First-principles data

crystal	system	functional	backward pull on the SiF unit 90.76 fs into the trajectory [eV/Å]
(101)-oriented α-cristobalite SiO<sub>2</sub> with surface fluorine at an areal density of 4.9 × 10¹⁴ cm⁻²	recoil ejection of SiF from the surface, kick 50° from the outward normal at a random open azimuth to the group SiF as a whole, which has 3 Si-O bonds to the surface and whose Si lies 1.45 Å below the highest atom, 1.63 nm² cell at 0 K, one trajectory after a recoil of 29.55 eV	r²SCAN molecular dynamics	0.32